DFT results

compound, case, theory, remark, result
the gas-phase reaction Zn(C2H5)(hfac) → Zn(hfac) + C2H5, hfac: hexafluoroacetylacetonate, ωB97M(2)//PBE0-D3(BJ), not checked against measurements, ΔHr(T = 298 K) 288.1 kJ mol⁻¹
gas-phase reaction TiCp(OMe)3 + H2 → TiCpH(OMe)2 + MeOH, -, CCSD(T)//PBE0-D3(BJ), not checked against measurements, 298 K reaction enthalpy 113.8 kJ mol⁻¹